Simulation summary

Sr2Rh4PdSb3 [P-4m2] / r2SCAN meta-GGA / interband part of Im ε(ω) at a photon energy of 3 eV 9.5 / interband part of Im ε(ω) at a photon energy of 5 eV 5.5